DFT results

According to transition-state theory on r²SCAN on r²SCAN+rVV10 geometries, one triplet O2 molecule in hydrogenated amorphous silicon, with 10% H (modelled as H12Si108) (remark: not checked against measurements; a learned potential made the glass; the search can miss sites where the gas takes an electron or reacts; for the intact gas, which may also react with the glass; may be too low, as a cell with no path isn't counted; uncertain by an order of magnitude or more; a real film may be far more permeable; in some cells the gas reacts beyond the saddle, or another electronic state may be lower) has a log10 of the permeability in mol/(m s Pa) (dilute gas, 25 °C, median from one cell) of -40.2, a log10 of the permeability in mol/(m s Pa) (dilute gas, 200 °C, median from one cell) of -31.0 and a log10 of the permeability in mol/(m s Pa) (dilute gas, 400 °C, median from one cell) of -26.2.
According to transition-state theory on r²SCAN+rVV10, one N2 molecule in densified glassy SiO₂ (at one cell's bottleneck, in a ring of 8 Si and 8 O atoms, centred 1.95 Å from the nearest atom of the undisturbed glass, closest contact N to O 2.39 Å) (remark: not checked against measurements; the glass is a bond-switching model; uncertain by an order of magnitude or more; a real film may be far more permeable) has a log10 of that cell's dilute-gas permeability in mol/(m s Pa) at 25 °C of -37.8, a log10 of that cell's dilute-gas permeability in mol/(m s Pa) at 200 °C of -29.5, a log10 of that cell's dilute-gas permeability in mol/(m s Pa) at 400 °C of -25.2 and a log10 of that cell's dilute-gas permeability in mol/(m s Pa) at 900 °C of -20.7.
According to transition-state theory on r²SCAN+rVV10, one triplet O2 molecule in OSG (SiCOH) with a Si-CH₂-Si to Si-O-Si ratio of 1:3 (Si₃₂C₁₆O₄₈H₃₂ cell) (at one cell's bottleneck, in a ring of 8 Si, 2 C and 6 O atoms, centred 2.11 Å from the nearest atom of the undisturbed glass, closest contact O to H 2.23 Å) (remark: not checked against measurements; the glass is a bond-switching model; the search can miss sites where the gas takes an electron or reacts; uncertain by an order of magnitude or more; a real film may be far more permeable) has a log10 of that cell's dilute-gas permeability in mol/(m s Pa) at 25 °C of -25.8, a log10 of that cell's dilute-gas permeability in mol/(m s Pa) at 200 °C of -22.0 and a log10 of that cell's dilute-gas permeability in mol/(m s Pa) at 400 °C of -20.0.
According to transition-state theory on r²SCAN+rVV10, one H2 molecule in amorphous SiO₂ with one OH group per six Si atoms (Si₃₆O₇₅H₆ model) (at one cell's bottleneck, in a ring of 9 Si and 9 O atoms, centred 1.98 Å from the nearest atom of the undisturbed glass, closest contact H to H 2.04 Å) (remark: not checked against measurements; the glass is a bond-switching model; uncertain by an order of magnitude or more; a real film may be far more permeable) has a log10 of that cell's dilute-gas permeability in mol/(m s Pa) at 25 °C of -22.4, a log10 of that cell's dilute-gas permeability in mol/(m s Pa) at 200 °C of -19.0 and a log10 of that cell's dilute-gas permeability in mol/(m s Pa) at 400 °C of -17.3.
At the transition-state theory on r²SCAN+rVV10 level, one He atom in Si₂N₂O with an amorphous structure (at one cell's bottleneck, in a ring of 6 Si, 4 N and 2 O atoms, centred 1.88 Å from the nearest atom of the undisturbed glass, closest contact He to O 2.02 Å) (remark: not checked against measurements; a learned potential made the glass; uncertain by an order of magnitude or more; a real film may be far more permeable) shows a log10 of that cell's dilute-gas permeability in mol/(m s Pa) at 25 °C of -34.2, a log10 of that cell's dilute-gas permeability in mol/(m s Pa) at 200 °C of -26.6, a log10 of that cell's dilute-gas permeability in mol/(m s Pa) at 400 °C of -22.7 and a log10 of that cell's dilute-gas permeability in mol/(m s Pa) at 900 °C of -18.8.
At the transition-state theory on r²SCAN+rVV10 level, one Ar atom in carbon-doped oxide (SiCOH) with one CH3 per Si (amorphous Si₂₂C₂₂O₃₃H₆₆ model) (remark: not checked against measurements; the glass is a bond-switching model; uncertain by an order of magnitude or more; a real film may be far more permeable; in some cells the top is approximate, as no saddle converged, or the gas only turns or shifts at the saddle, or one of the path's saddles is unconfirmed, so the barrier may be too low) shows a base-10 logarithm of the dilute-gas permeability P in mol/(m s Pa) at 25 °C, median across 5 cells of -18.2, a base-10 logarithm of the dilute-gas permeability P in mol/(m s Pa) at 200 °C, median across 5 cells of -16.6 and a base-10 logarithm of the dilute-gas permeability P in mol/(m s Pa) at 400 °C, median across 5 cells of -15.7.
According to transition-state theory on r²SCAN on r²SCAN+rVV10 geometries, one CO2 molecule in hydrogenated amorphous carbon with 36 atomic percent hydrogen (simulated as C₉₆H₅₄) (remark: not checked against measurements; the glass is a bond-switching model; may hold only below about 10^4 Pa; for the intact gas, which may also react with the glass; uncertain by an order of magnitude or more; a real film may be far more permeable) has a base-10 logarithm of the dilute-gas permeability P in mol/(m s Pa) at 25 °C, median across 5 cells of -55.0.
At the transition-state theory on rev-vdW-DF2 on r²SCAN+rVV10 geometries level, one H2O molecule in Si₄O₅N₂ with an amorphous structure (remark: not checked against measurements; a learned potential made the glass; may hold only below about 10^2 Pa; for the intact gas, which may also react with the glass; uncertain by an order of magnitude or more; a real film may be far more permeable; in some cells a lower path may be missing, or the top is approximate, as no saddle converged) shows a base-10 logarithm of the dilute-gas permeability P in mol/(m s Pa) at 25 °C, median across 5 cells of -29.9.